DFT results

TiRhAs [Pnma], (111) surface
functional: r2SCAN
surface energy γ: 1.8 J/m²

(011)-oriented orthorhombic Cu3Mg5Sb5 surface [Imm2]
functional: r2SCAN
surface energy γ: 0.7 J/m²